[r²SCAN on HSE06 geometries] monoclinic HfO2 [P21/c], S on O's site next to interstitial Cu, charge 0, spin 1/2, on the O site with 3 Hf at a mean 2.08 Å, about C1 symmetry, nucleus: Hf with 7 O at 2.08 to 2.25 Å and 1 Cu at 2.84 Å, 2.84 Å from the atom with the most spin (remark: hardly checked against measurements for such a metal; this charge is never the stable one; the orbital term is left out, and may be large; the isotropic part lacks core polarization): isotropic ¹⁷⁷Hf hyperfine coupling a = -10.7 MHz, axial ¹⁷⁷Hf hyperfine coupling b (A∥ = a + 2b) = 2.36 MHz